DFT results

α-cristobalite SiO<sub>2</sub>(101) surface with 4.9 single silanol groups/nm², reaction O-SnCl3* + H2O → O-SnCl2(OH)* + HCl (co-reactant's ligand exchange; following O-H* + SnCl4 → O-SnCl3* + HCl; the grafted Sn is bonded to one O of the surface), 1.63 nm² cell
functional: RPBE//r²SCAN+rVV10
remark: not checked against measurements
adsorption energy before reaction (negative if bound): -0.65 eV
reaction energy (from the separated reactants to the separated products): 0.18 eV
reaction energy (from the separated reactants to the adsorbed products, before desorption): 0.06 eV
desorption energy of the gaseous product: 0.12 eV